Computed values

Q: What does HSE03 give for the (110) surface of FeRuZrSc (F-43m) (4.5 Å film)?
A: The electronic DOS in a window of about ±0.2 eV centered on the Fermi energy is 0.629 states/eV per atom, the electron spin polarization in an energy window around EF is -19.75 % and the largest single-site spin moment (m_max) is 2.958 Bohr magnetons.

Q: What does HSE06 give for the (10-11) surface of SnPd2Ti2 (R-3m) (11.1 Å film)?
A: The electronic DOS in a window of about ±0.2 eV centered on the Fermi energy is 0.290 states/eV per atom, the electron spin polarization in an energy window around EF is 59.32 % and the largest single-site spin moment (m_max) is 1.421 Bohr magnetons.

Q: What does SOGGA give for Ga6NiLa2 (Fm-3m)?
A: The electronic DOS in a window of about ±0.2 eV centered on the Fermi energy is 0.327 states/eV per atom.

Task: estimate the r²SCAN result for CuPd2Mg6 (P-3m1).
Answer: electronic DOS in a window of about ±0.2 eV centered on the Fermi energy 0.344 states/eV per atom

Q: What does GGA-PBEsol give for MoTaSi (P-62m)?
A: The electronic DOS in a window of about ±0.2 eV centered on the Fermi energy is 0.355 states/eV per atom, the polycrystalline shear modulus in the Voigt-Reuss-Hill approximation is 128.1 GPa, the Young's modulus E in the Hill approximation is 327.2 GPa, the elastic stiffness c11 is 411.8 GPa, the elastic stiffness c12 is 164.9 GPa and the elastic stiffness c13 is 175.7 GPa.

Q: What does HSE06 give for the (110) surface of ZnCa (Pm-3m) (10.2 Å film)?
A: The electronic DOS in a window of about ±0.2 eV centered on the Fermi energy is 0.656 states/eV per atom.

Q: What does GGA-PBEsol give for Nb4Ti (C2/m)?
A: The electronic DOS in a window of about ±0.2 eV centered on the Fermi energy is 1.496 states/eV per atom.

Q: What does SG4 give for the (100) surface of Ag2W5 (C2/m) (9.2 Å film)?
A: The electronic DOS in a window of about ±0.2 eV centered on the Fermi energy is 0.640 states/eV per atom.

Q: What does rev-vdW-DF2 give for the (110) surface of Cr2WTa (Fm-3m) (6.4 Å film)?
A: The electronic DOS in a window of about ±0.2 eV centered on the Fermi energy is 1.411 states/eV per atom.

Task: estimate the optPBE-vdW result for the (100) surface of CoRhScSi2 (I-4m2) (7.7 Å film).
Answer: electronic DOS in a window of about ±0.2 eV centered on the Fermi energy 0.641 states/eV per atom

Task: estimate the BLYP result for the (100) surface of Ga3IrLa (I4mm) (6.4 Å film) (remark: doubtful).
Answer: electronic DOS in a window of about ±0.2 eV centered on the Fermi energy 0.724 states/eV per atom

Q: What does r2SCAN+SOC give for the (001) surface of Au4Si (C2221) (3.9 Å film)?
A: The electronic DOS in a window of about ±0.2 eV centered on the Fermi energy is 0.293 states/eV per atom.

Task: estimate the optB88-vdW result for the (001) surface of Sr7Ca3 (P-1) (10.2 Å film).
Answer: electronic DOS in a window of about ±0.2 eV centered on the Fermi energy 1.348 states/eV per atom

Task: estimate the r²SCAN result for the (100) surface of TaB (Cmcm) (6.5 Å film).
Answer: electronic DOS in a window of about ±0.2 eV centered on the Fermi energy 0.650 states/eV per atom

Task: estimate the GGA-PBEsol result for PdHf2Si2 (Immm).
Answer: electronic DOS in a window of about ±0.2 eV centered on the Fermi energy 0.537 states/eV per atom, polycrystalline shear modulus in the Voigt-Reuss-Hill approximation 100.6 GPa, Young's modulus E in the Hill approximation 252.8 GPa, Poisson's ratio νH in the Hill approximation 0.256, polycrystalline P-wave velocity 5.375 km/s and isotropic aggregate VS 3.076 km/s

Task: estimate the HSE06 result for the (100) surface of ZnCoRhTa (I-4m2) (4.0 Å film).
Answer: electronic DOS in a window of about ±0.2 eV centered on the Fermi energy 0.456 states/eV per atom